First-principles data

Crystal, Symmetry, Case, Functional, Remark, Result
am-HfO2 with a surface OH concentration of 6.7 per nm², -, "N atom (in C8H25N4Zr; bonded to 2 C and Zr, and to Hf of the surface) of reacted Zr(NMe2)4 (turned into C8H25N4Zr (with H from the slab, on Hf and O)), areal coverage of 0.84 per square nanometer", r²SCAN ΔSCF on r²SCAN+rVV10 geometries, "not checked against measurements; one small patch, and a learned potential made the glass; other products may be lower", N 1s XPS chemical shift referenced to nitrogen bonded to 2 C and Zr in gaseous tetrakis(dimethylamido)zirconium(IV) -0.41 eV; initial-state N 1s binding-energy shift vs. N bound to 2 C and Zr in Zr(NMe2)4(g) 0.60 eV; final-state (screening) part of the N 1s shift (relative to N bonded to 2 C and Zr in gaseous Zr(NMe2)4) -1.01 eV
β-Si3N4(0001) surface with 6.0 NH2 and 6.0 NH groups per nm², -, "N atom (in C4H14N3Zr; bonded to 2 C and Zr; one of 2 alike) of the adsorbed product of the step N-Zr(NMe2)3* + NH3 → N-Zr(NH2)(NMe2)2* + HNMe2 (earlier: Zr(NMe2)4 binds at N-H and loses NMe2 as HNMe2), areal coverage of 0.67 per square nanometer", HSE06 ΔSCF on r²SCAN+rVV10 geometries, not checked against measurements; the product may have lower forms, N 1s XPS chemical shift referenced to nitrogen bonded to 2 C and Zr in gaseous tetrakis(dimethylamido)zirconium(IV) -1.73 eV
α-cristobalite SiO2(101) with 4.9 single silanols per nm², -, "N atom (in a molecule with no bond to the surface; bonded to H, C and Si; accepting an H bond from O, donating an H bond to O; one of 2 alike) of intact adsorbed SiH2(NHtBu)2, coverage 0.61 per nm²", r²SCAN ΔSCF on r²SCAN+rVV10 geometries, not checked against measurements, "core-level N 1s binding-energy shift (relative to N bonded to H, C and Si in gaseous SiH2(NHtBu)2) 0.61 eV; initial-state part of the N 1s shift (relative to N bonded to H, C and Si in gaseous SiH2(NHtBu)2) 1.35 eV; final-state (screening) part of the N 1s shift (relative to N bonded to H, C and Si in gaseous SiH2(NHtBu)2) -0.74 eV"
gallium nitride (GaN), -, "P_N-H_i complex, charge +1, atom: N with 1 H at 1.02 Å and 3 Ga at 1.95 to 1.98 Å, 1.0 Å from the defect", r²SCAN ΔSCF, such values missed their lab check, ΔBE(N 1s) vs. defect-free bulk 1.16 eV; initial-state contribution to the N 1s core-level shift relative to the perfect crystal 0.90 eV; final-state relaxation contribution to the N 1s BE shift from the perfect-lattice value 0.26 eV
clean (0001) surface of ruthenium, -, "N atom (in C4H10NSi; bonded to 2 C and Si, and to Ru of the surface) of reacted SiH3(NEt2) (split into C4H10NSi (on Ru) and 3 × H (on Ru)), areal coverage of 0.99 per square nanometer", PBEsol ΔSCF on r²SCAN+rVV10 geometries, not checked against measurements; other products may be lower, "core-level N 1s binding-energy shift (relative to N bonded to 2 C and Si in gaseous SiH3(NEt2), after adding the adsorbate-free surface's work function) -0.25 eV"
p(2×2) asymmetric-dimer reconstruction of clean Si(100), -, "N atom (bonded to 2 H and C, and to Si of the surface) of intact adsorbed MeNH2, areal coverage of 0.85 per square nanometer", PBEsol ΔSCF on r²SCAN+rVV10 geometries, not checked against measurements, core-level N 1s binding-energy shift (relative to N bonded to 2 H and C in gaseous MeNH2) 1.34 eV
wurtzite AlN, P63mc, "S on N's site next to interstitial N, charge 0, atom: N with 1 S at 1.67 Å and 3 Al at 1.80 to 2.10 Å, 1.7 Å from the defect", PBEsol ΔSCF on r²SCAN geometries, "such values missed their lab check; less sure, as charge may have moved towards the hole", ΔBE(N 1s) vs. defect-free bulk -0.09 eV
bare amorphous InGaZnO4, -, "N atom (bonded to 2 C and Sn, and to Ga of the surface) of intact adsorbed Sn(NMe2)4, coverage 0.86 per nm²", r²SCAN ΔSCF on r²SCAN+rVV10 geometries, "not checked against measurements; one small patch, and a learned potential made the glass", XPS chemical shift of N 1s relative to nitrogen bonded to 2 C and Sn in gaseous tetrakis(dimethylamino)tin 0.89 eV; initial-state N 1s CLS (ref.: N bonded to 2 C and Sn in gas-phase Sn(NMe2)4) 2.13 eV; final-state (screening) part of the N 1s shift (relative to N bonded to 2 C and Sn in gaseous Sn(NMe2)4) -1.24 eV
BN, F-43m, "Si on B's site, charge -1, atom: N with 3 B at 1.51 to 1.57 Å and 1 Si at 1.69 Å, 1.7 Å from the defect", PBEsol ΔSCF on r²SCAN geometries, such values missed their lab check, ΔBE(N 1s) vs. defect-free bulk -0.75 eV
bare alpha-Al2O3 (0001), -, "N atom (bonded to 2 N, and to Al of the surface) of intact adsorbed benzotriazole, areal coverage of 0.73 per square nanometer", r²SCAN ΔSCF on r²SCAN+rVV10 geometries, not checked against measurements, core-level N 1s binding-energy shift (relative to N bonded to 2 N in gaseous benzotriazole) 0.16 eV; initial-state part of the N 1s shift (relative to N bonded to 2 N in gaseous benzotriazole) 1.18 eV; final-state (screening) part of the N 1s shift (relative to N bonded to 2 N in gaseous benzotriazole) -1.02 eV
bare TiN(100), -, "N atom (bonded to H and 2 C, and to Ti of the surface) of intact adsorbed HNMe2, coverage 0.86 per nm²", r²SCAN ΔSCF on r²SCAN+rVV10 geometries, not checked against measurements; the hole is probably overscreened in this small cell, "core-level N 1s binding-energy shift (relative to N bonded to H and 2 C in gaseous HNMe2, after adding the adsorbate-free surface's work function) -1.04 eV; final-state (screening) part of the N 1s shift (relative to N bonded to H and 2 C in gaseous HNMe2, after adding the adsorbate-free surface's work function) -2.63 eV"